First-principles data

## GeZnO2 (space group Pmn21, orthorhombic)
PBE0@PBE results
computed minimum direct band gap: 3.814 eV

## TaNbC2 (space group Imma)
MACE-MPA-0 (machine-learned potential) results
Hill-averaged shear modulus G_H: 198.8 GPa
E_VRH: 503.9 GPa
highest Gamma-point phonon wavenumber of the calculated cell: 678.0 cm^-1
ΔE relative to the P4/mmm configuration: -0.863 meV/atom